Within r2SCAN, MnPt4CuGa2 (P4/mmm) is found to have a volume of 14.4 Å³/atom.
RbOsBr6 (R-3m) was studied in r2SCAN+rVV10, where its volume equals 31.5 Å³/atom.